Simulation summary

At the r2SCAN+rVV10 level, Ag4 Mn1 O3 S1 (space group #1) shows a volume of 14.7 Å³/atom.
At the r2SCAN-L level, N8 Ti5 V2 (space group #12) shows a volume of 9.7 Å³/atom.
According to DFT-PBEsol, Fe1 N2 Ti3 (space group #194) has a shear modulus of 97 GPa and a Young's modulus of 253 GPa.
According to DFT-r2SCAN, Nb3N4 (space group C2/m) has a density of 6.91 g/cm³, an energy above competing phases of 58 meV/atom, a cohesive energy of 6.65 eV/atom and a states at Fermi level of 0.25 per eV per atom.
According to PBEsol+DMFT at 600 K with a fixed double counting, Sn1 V3 (space group #223) (double counting: fixed, bands: pbesol, kelvin: 600) has a magnetic ions' share of the states at the poorer edge of the gap by DMFT, taken as 0 if there is no gap or a wide band sets it of 0.00 %.
At the DFT-r2SCAN level, Be3 Si20 Sr4 (100) (space group #223) shows a surface energy of 1.01 J/m2.
According to DFT-r2SCAN, TiCo2Be (space group R-3m) (remark: the magnetic order is undecided) has a largest atomic moment of 1.37 μB, a magnetisation of 0.49 T, a size of the spin polarisation at Fermi level of 44 % and a lead of parallel spins over the best other order of 1 meV per magnetic atom.
At the DFT-r2SCAN level, RbKO (space group R-3m) shows a formation energy of -1.10 eV/atom.
According to r2SCAN+U, K3 O6 V2 (space group #139) has a magnetic moment of 0.00 μB/atom.
According to r2SCAN+rVV10, Ge1 Sc2 Se5 (space group #44) has a formation energy of -1.31 eV/atom.
Experiment gives Fe3 Ge1 (Ni3Sn type, P63/mmc) a saturation moment per atom of 1.43 μB. At the DFT-r2SCAN level, Fe3 Ge1 (space group #71) shows a magnetic moment of 1.95 μB/atom.
At the DFT-r2SCAN level, Al2 Co10 Y1 (space group #71) shows a formation energy of -0.13 eV/atom.